Simulation summary

## ferroelectric lithium tantalate (space group R3c, rhombohedral), Au atom occupying a Ta lattice site
r²SCAN with HSE06 band edges results
remark: a charge may not be stable
zero phonon line (hole capture at charge -1): 2.73 eV
relaxation energy (hole capture at charge -1): 1.07 eV
mean phonon energy (hole capture at charge -1): 70 meV
lower bound on the Huang Rhys factor (hole capture at charge -1): 15.3
classical barrier to nonradiative capture (hole capture at charge -1): 0.64 eV
emission width at 300 K (hole capture at charge -1): 0.69 eV

## otherwise H-covered diamond(001)-2×1, reaction C2H4(g) → C2H4* (addition to dangling bonds; one C atom bonds to each site) at the two atoms of one dimer (bare C and bare C), 1.01 nm² cell
r²SCAN+rVV10 results
C-C distance at the transition state (a bond that the reaction forms, shorter of two): 2.22 Å
C-C distance at the transition state (a bond that the reaction forms, longer of two): 2.33 Å
lower bound on the transition state's imaginary frequency: 821 cm-1

## fluorinated α-Al₂O₃(0001), θ(F) = 10.2 nm⁻², reaction Al(NH2)3* → Al vacancy + Al(NH2)3(g) at a top Al atom (originally bonded to 3 F and 3 O), in a rebuilt form of the surface, 1.37 nm² cell
HSE06-D3(BJ)//r²SCAN+rVV10 results
remark: not checked against measurements; the surface has many rebuilt forms, and lower ones may exist
desorption energy of the etch product: 6.70 eV

## cubic Sc2O3 (space group Ia-3), Al on Sc's site, on the Sc site with 6 O neighbours at a mean 2.12 Å, net spin 1 μB at charge +1 and 0 μB at charge 0, in a metastable form at charge 0
r2SCAN results
remark: such values missed their lab check
effective phonon energy (charge +1, along the +1/0 configuration coordinate): 32 meV
relaxation energy (charge 0, from the geometry of charge +1): 1.12 eV
Huang Rhys factor (charge 0, from the geometry of charge +1): 26
effective phonon energy (charge 0, along the +1/0 configuration coordinate): 37 meV
emission width at 0 K (electron capture at charge +1): 0.54 eV

## amorphous oxide with a metal composition of In:Ga:Zn = 1:1:2, O atom (bonded to 2 In and 2 Zn; 3.36 Å from the defect) at interstitial H (charge +1; as a hydroxyl; nearest metals Zn at 2.5 Å, Zn at 2.5 Å, In at 2.7 Å, In at 2.7 Å and In at 2.7 Å)
LAK on r²SCAN geometries results
remark: such values missed their lab check; a learned potential made the glass; includes a lasting rearrangement of the glass
quadrupole coupling C_Q of ¹⁷O: -2.86 MHz

## 2-electron reduction of aqueous [AsO₂(HPO₄)(OH)]²⁻, with uptake of 2 H⁺, to [As(PO₄)(OH)₂]²⁻ and H₂O, ligand, in any protonation state: phosphate
PBE0-D3(BJ)/SMD//B3LYP-D4 with 12 explicit outer waters results
remark: the method's mean absolute error on like measurements is 0.19 V
standard reduction potential vs SHE: 0.40 V

## the aqueous cleavage of the Si-O bond of Si(NH2)2(OH)-OSiH3 (a cluster model of silicon oxynitride) by OH⁻ with N(CH3)4⁺, 3 further explicit waters, etchant at 1 mol/L, its parts already together, associative path
ωB97M-V/C-PCM//B3LYP-D4 results
remark: this method missed its lab check; the change with temperature is unreliable
log10 of the Eyring rate per bond in s⁻¹ (80 °C, 1 mol/L of preassociated etchant): 5.2

## the reaction AlH3(N(CH3)3)* → AlH2(N(CH3)3)* + H* on Al/Co-terminated CoAl(110) precovered with 3.3 CH2CHCH2 per nm², 0.91 nm² cell
r²SCAN+rVV10//rev-vdW-DF2 results
remark: the same calculation in rev-vdW-DF2 missed its lab check on clean surfaces' barriers; the slab's lower magnetic state isn't used
activation barrier from the adsorbed reactant: 0.28 eV
energy of the transition state relative to the gas-phase reactant: -3.04 eV
energy of the transition state less that on the clean surface, both relative to the gas: 0.83 eV

## gaseous FeCp, name: (cyclopentadienyl)iron
G0W0@ωB97X-D3(BJ)//ωB97X-D3(BJ) results
remark: not checked against measurements; a ground state's spin is unsure
binding energy of occupied level 7 (counted from the highest, with levels of like energy grouped): 13.0 eV
binding energy of occupied level 8 (counted from the highest, with levels of like energy grouped): 13.2 eV
binding energy of occupied level 9 (counted from the highest, with levels of like energy grouped): 13.3 eV
binding energy of occupied level 10 (counted from the highest, with levels of like energy grouped): 13.4 eV
binding energy of occupied level 11 (counted from the highest, with levels of like energy grouped): 13.7 eV
binding energy of occupied level 12 (counted from the highest, with levels of like energy grouped): 14.0 eV

## m-zirconia, Cl atom occupying an O lattice site next to a Mg atom occupying a Zr lattice site, charge 0, spin 1/2, on the O site with 3 Zr at a mean 2.09 Å, about C1 symmetry, nucleus: Zr with 7 O at 2.09 to 2.21 Å and 1 Cl at 3.26 Å, 2.14 Å from the atom with the most spin
HSE06 results
remark: this charge is never the stable one; the isotropic part is numerically unsure by about 3 MHz; the isotropic part lacks core polarization
isotropic ⁹¹Zr hyperfine coupling a: 11.7 MHz

## interstitial O near the interface of SiO₂ with the polar 4H-SiC faces, (0001) and (000-1), 4.9 Å into the 4H-SiC from interface 2, the C face, (000-1), of 4H-SiC against SiO2, bonded to 1 C + 2 Si at charge +2, bonded to 3 Si at charge -2
r2SCAN results
remark: one site in one model; a metastable level in HSE06; the same calculation in HSE06 missed its lab check
transition level above valence band of 4H-SiC (-1/-2): 1.77 eV

## bare Rh(111) surface, Cl atom (bonded to 3 Rh of the surface; one of 2 alike) of reacted MoOCl4 (split into Cl2MoO (on Rh) and 2 × Cl (on Rh)), coverage 1.01 per nm²
r²SCAN ΔSCF on r²SCAN+rVV10 geometries results
remark: its lab check passed, but had no case like this; other products may be lower
core-level Cl 2p3/2 binding energy (from the Fermi level, calibrated to one measured line): 198.57 eV

## (2×2)-O/Ru(0001), 0.25 ML in hcp hollow sites, band of the C-H stretch of CH3 bonded to Al and Ru (the lower in wavenumber of 2 such; one mode per cell) at the reacting site after the step AlMe3 → AlMe2* + Me*, 1.0 nm² cell
rev-vdW-DF2 results
remark: such values missed their lab check in r2SCAN+rVV10; the product may have lower forms
harmonic wavenumber: 2784 cm-1

## unpassivated (110) face of rutile-structured TiO₂, ordered monolayer of the alcohol C12H26O (R-OH → RO* + H*, R = dodecyl, H* on a surface anion), 3.49 molecules per nm², 2 per cell
r²SCAN+rVV10 on rev-vdW-DF2 geometries results
remark: not checked against measurements; sensitive to the slab's thickness; protons moved, so the layer isn't quite the equation's product
reaction energy per molecule (from the uncoated surface and the gas, negative if favourable): -2.27 eV

## amorphous In-Ga-Zn oxide (In:Ga:Zn = 2:1:2), O atom (bonded to 1 In, 1 Ga and 1 Zn; 3.89 Å from the defect) at an O vacancy (charge 0; the missing O was bonded to 2 In and 2 Ga; nearest metals In at 1.9 Å, Ga at 2.1 Å, Ga at 2.2 Å, In at 2.4 Å and Zn at 2.9 Å)
r2SCAN results
remark: not checked against measurements; a learned potential made the glass; it may ionize in a larger cell; with the core hole its sign may differ
initial-state O 1s binding-energy shift (relative to its element's mean in the defect-free film): 0.07 eV
initial-state O 1s binding-energy shift (relative to the same atom without the defect): 0.12 eV

## bare wurtzite ZnO(10-10), recoil ejection of Zn from the surface, kick along the outward normal to the Zn atom, which has 3 Zn-O bonds to the surface and lies 0.34 Å below the highest atom, 1.34 nm² cell at 0 K
r²SCAN molecular dynamics results
remark: not checked against measurements; from the kinematics of one elastic head-on hit from behind, so not a sputtering threshold
minimum He ion energy to give the threshold recoil: 44.1 eV
minimum Ne ion energy to give the threshold recoil: 13.3 eV
minimum Ar ion energy to give the threshold recoil: 10.2 eV
minimum Kr ion energy to give the threshold recoil: 9.74 eV
minimum Xe ion energy to give the threshold recoil: 10.8 eV
minimum electron energy to give the threshold recoil: 233 keV

## CH₃CH(CH₃)NCHCH₃* → CH₃CH(CH₃)NCCH₃* + H* on the Al-terminated NiAl(100) surface
harmonic transition-state theory on optB88-vdW//rev-vdW-DF2 results
remark: the same calculation in rev-vdW-DF2 missed its lab check on barriers
log10 of the forward rate constant in s⁻¹ (200 °C): 9.3
log10 of the forward rate constant in s⁻¹ (300 °C): 10.0
log10 of the forward rate constant in s⁻¹ (400 °C): 10.5
log10 of the backward rate constant in s⁻¹ (300 °C, per site at unit coverages): 6.9
log10 of the reaction probability per collision from the gas (300 °C): 0.0

## aqueous cleavage of the Ge-Ge bond of GeH2-Ge on an edge of a ten-atom cage cut from germanium and capped with H, as on a (100) face (a cluster model of germanium) by OH⁻, 3 further explicit waters, etchant at 1 mol/L, direct path with no adduct
ωB97M-V/C-PCM//B3LYP-D4 results
remark: this method missed its lab check
Gibbs energy of the reactant complex relative to the separated reactants (25 °C): 40.7 kJ/mol
Gibbs energy of the first transition state relative to the separated reactants (Ge-O forms, Ge-Ge breaks and H transfer, 25 °C): 70.1 kJ/mol
Gibbs energy of the intermediate relative to the separated reactants (with the bond broken and a new group on the center, 25 °C): 58.2 kJ/mol
Gibbs energy of the second transition state relative to the separated reactants (H transfer, 25 °C): 105.2 kJ/mol
Gibbs energy of the product complex relative to the separated reactants (25 °C): 58.3 kJ/mol

## wurtzite aluminum nitride, Ru atom occupying an Al lattice site, charge -2, 3 unpaired electrons
HSE06 results
distance from Ru to N (the nearest N): 2.15 Å
stretching force constant between Ru and N (the nearest N): 6.0 eV/Å²
distance from Ru to N (the 2nd to 4th nearest N): 2.20 Å
stretching force constant between Ru and N (the 2nd to 4th nearest N): 5.7 eV/Å²

## Al(CH₃CH(CH₂)CH₃)2(C5H5)_ads → Al(CH₃CH(CH₂)CH₃)2_ads + C5H5_ads on the Al-terminated Ni₂Al₃ (101̄1) surface
r²SCAN+rVV10//rev-vdW-DF2 results
remark: this method puts whole depositions too far uphill; an adsorbate's ring lies on the surface, and has nearly left its metal
reaction energy (each species adsorbed separately): -0.63 eV

## interstitial H near the interface of Al2O3 on Ge(001), 0.9 Å into the amorphous Al2O3 from interface 1, the upper (001) face of Ge against Al2O3, bonded to 1 O at charge +1, bonded to 1 O at charge -1
HISS results
remark: one site in one model; a metastable level in HSE06; includes a wider rearrangement of the stack; the H stays a proton, with its electrons on the stack's own atoms; the same calculation in HSE06 missed its lab check
transition level above valence band of Ge (+1/0): 0.55 eV
transition level above valence band of Ge (0/-1): 0.13 eV

## polar o-HfO₂ with 6.25% of the cations replaced by Sn, (001) film at 0% biaxial strain, one quasi-random Hf30Sn2O64 cell, uniform polarization reversal with oxygen crossing the cation planes, through Pbcm
HSE06 on r²SCAN+rVV10 geometries results
remark: not checked against measurements
switching barrier: 199.2 meV per formula unit

## a free-standing (111) film of 6 cation layers cut from polar orthorhombic (Pca21) Hf0.5Zr0.5O2, polar axis c, Hf and Zr in alternate planes, 1×2 cell, with 2 × (OH⁻ added on the positive face and H⁺ added on the negative face), doped with 2 La for Hf and 1 O vacancy per 91 Å² cell, dopants in the outermost cation layer at the polarization's negative face
one-shot HSE06 on r²SCAN+rVV10 orbitals and geometries results
remark: not checked against measurements; includes a lasting rearrangement of the host; sensitive to the arrangement of H; the k-mesh can miss a band edge
ionisation energy (polarization's positive face): 7.35 eV
ionisation energy (polarization's negative face): 6.15 eV
electron affinity (polarization's positive face): 2.10 eV
electron affinity (polarization's negative face): 0.91 eV
computed band gap (counting any surface states): 5.2 eV

## monoclinic hafnium oxide (space group P2₁/c, monoclinic), Lu atom occupying a Hf lattice site next to a Ti atom occupying a Hf lattice site, charge 0, spin 1/2, about C1 symmetry, nucleus: Hf with 7 O at 2.04 to 2.23 Å, 2.23 Å from the atom with the most spin
DD-PBE0 on HSE06 geometries results
remark: hardly checked against measurements for such a metal; the isotropic part lacks core polarization
isotropic ¹⁷⁷Hf hyperfine coupling a: -13.9 MHz
axial ¹⁷⁷Hf hyperfine coupling b (A∥ = a + 2b): -0.66 MHz